At the PBEsol level, rhombohedral InGaN₂ in R3m (+1.2% uniaxial strain along [0001]) (remark: without LO-TO splitting) shows a highest-frequency Γ mode without LO–TO splitting of 638 1/cm.